{"formula": "amorphous In-Zn oxide (In:Zn = 5:1)", "case": "O atom (bonded to 4 In; 3.12 Å from the defect) at an O vacancy (charge 0; the missing O was bonded to 1 In and 2 Zn; nearest metals Zn at 1.6 Å, Zn at 1.6 Å, In at 1.8 Å, In at 3.1 Å and In at 3.6 Å)", "xc": "LAK on r2SCAN geometries", "remark": "such values missed their lab check; a learned potential made the glass; the sign means little, as η is near 1", "nuclear quadrupole coupling constant C_Q of ¹⁷O [MHz]": 1.45}
{"formula": "amorphous In-Ga-Zn oxide (In:Ga:Zn = 1:4:1)", "case": "O atom (bonded to 2 In and 1 Ga; 3.74 Å from the defect) at interstitial H (charge -1; as a hydroxyl; nearest metals Ga at 2.5 Å, Ga at 2.5 Å, Ga at 2.7 Å, Ga at 2.9 Å and Zn at 2.9 Å)", "xc": "r²SCAN", "remark": "such values missed their lab check; a learned potential made the glass; metals trap two of the electrons, and in HSE06 such forms are almost never as stable as charge +1; includes a lasting rearrangement of the glass", "nuclear quadrupole coupling constant C_Q of ¹⁷O [MHz]": 6.17, "quadrupolar asymmetry": 0.30}
{"formula": "non-crystalline In–Ga–Zn oxide with [In]:[Ga]:[Zn] = 5:1:6", "case": "O atom (bonded to 1 In, 1 Ga and 2 Zn at 1.88 to 2.27 Å), non-defective cell, melt-quench realization 6", "xc": "r2SCAN with semicore states", "remark": "such values missed their lab check; a learned potential made the glass", "nuclear quadrupole coupling constant C_Q of ¹⁷O [MHz]": -2.57}
{"formula": "a-GaZnO (Ga:Zn = 1:5)", "case": "O atom (bonded to 4 Zn; 3.26 Å from the defect) at interstitial H (charge -1; as H on metal; nearest metals Zn at 1.7 Å, Zn at 1.7 Å, Ga at 2.9 Å, Zn at 3.2 Å and Zn at 3.2 Å)", "xc": "HSE06 on r2SCAN geometries", "remark": "such values missed their lab check; a learned potential made the glass; usually not the lowest form at this charge", "nuclear quadrupole coupling constant C_Q of ¹⁷O [MHz]": -1.86}